| Crystal | Case | Method | Remark | Result |
|---|---|---|---|---|
| pristine ruthenium (0001) surface | one impact of a neutral 50 eV Ar atom, at normal incidence, aiming point 0.1 Å from the center of the largest gap between surface atoms, line of incidence 1.46 and 1.58 Å from two surface Ru atoms, substrate at 0 K, depths relative to the highest substrate atom, positive into the substrate | r²SCAN molecular dynamics | one trajectory, not a mean | depth z of the projectile 0.8 fs into the simulation -3.87 Å; depth z of the projectile 5 fs into the simulation -3.22 Å; depth z of the projectile 9.2 fs into the simulation -2.57 Å; depth z of the projectile 13.4 fs into the simulation -1.92 Å; depth z of the projectile 17.8 fs into the simulation -1.27 Å; depth z of the projectile 22.6 fs into the simulation -0.64 Å |
| (2×1)-reconstructed Si<sub>0.5</sub>Ge<sub>0.5</sub>(100) surface with every dimer atom capped by a single Cl | one impact of a neutral 25 eV Xe atom, incident along the surface normal, aim point 0.1 Å from the topmost Si, trajectory 0.64 Å from Cl (1.9 Å above the top) and 0.10 Å from a top Si, T = 0 K, depth measured down from the topmost host atom (negative above) | r²SCAN molecular dynamics | one trajectory, not a mean | depth z of the projectile 63.2 fs into the simulation -2.79 Å; depth z of the projectile 82.7 fs into the simulation -2.17 Å; depth z of the projectile 210.9 fs into the simulation -0.19 Å; depth z of the projectile 336.9 fs into the simulation -1.32 Å; depth z of the projectile 456.9 fs into the simulation -3.09 Å; depth z of the projectile 612.9 fs into the simulation -5.63 Å |